perovskite gadolinium manganite
functional: r²SCAN+U
computed Eg (direct): 0.47 eV

Cu5Ni2Rh (Pbam)
functional: r2SCAN meta-GGA
Re(ε) at 633 nm: -10
imaginary part of the relative permittivity at 633 nm: 20

CrO4Ti (P21/c)
functional: r²SCAN+U
absolute value of eQV_zz/h at the titanium nucleus: 19.4 MHz
position of the highest-frequency peak in the titanium NQR spectrum: 4.11 MHz

K2PbPuSe4 (P2/m)
functional: r²SCAN+rVV10 shifted to the HSE06 gap
n(589 nm) nearly ⊥ bc: 2.48
n (λ = 589 nm, E at 8° to c): 2.51
index of refraction along b at a wavelength of 589 nm: 2.62

BiS8Sb4 (F-43m)
functional: r²SCAN+rVV10
reflectance at 450 nm: 41 %
reflectance at 550 nm: 40 %
reflectance at 633 nm: 36 %
reflectance at 650 nm: 35 %

As4Mn6Sc (P-6m2)
functional: r2SCAN meta-GGA
magnetization M: 0.07 Bohr magnetons per atom

C15Cr5La12 (P-62m)
functional: r2SCAN meta-GGA
shear modulus G: 50.6 GPa
Young's modulus: 130 GPa
Poisson's coefficient ν: 0.28
density ρ: 6.14 g/cc
B: 100 GPa
universal anisotropy index A^U: 0.74

CsPdH3 (P63/mmc)
functional: r2SCAN meta-GGA
CIE L*: 69
a*: 0.00
b* value: 0.00
C* value in CIELAB color space: 0.00